At the GGA-PBE level, Mg6S3Te2Se (space group P31m) shows a bulk modulus of 44 GPa.

According to GGA-PBEsol, GaBP$_{2}$ (space group R3m) has a bulk modulus of 111 GPa.

Experiment gives AlSb (F-43m) a bulk modulus of 56 GPa. According to LDA, zinc blende aluminium antimonide has a bulk modulus of 56 GPa.

At the Stillinger-Weber (force field) level, ordered Cd$_{0.5}$Hg$_{0.5}$Se (space group Pmn2$_{1}$) shows a bulk modulus of 53 GPa.

In the lab, ZrGeO4 (I41/a) shows a bulk modulus of 238 GPa. At the SevenNet-0 (machine-learned potential) level, zirconium orthogermanate (space group Cmmm) shows a bulk modulus of 196 GPa.

At the PET-OMat-S (machine-learned potential) level, Fe$_{2}$CoNiB$_{2}$ (space group Pma2) shows a bulk modulus of 214 GPa.

Experiment gives unstrained HfN (Fm-3m) a bulk modulus of 260 GPa. At the PW91 level, hafnium mononitride (space group Fm-3m) (on the lattice of InN) shows a bulk modulus of 163 GPa.

According to PET-MAD-S 1.6 (machine-learned potential), Rb$_{2}$CuBiF$_{6}$ (space group P4/mmm) has a bulk modulus of 42 GPa.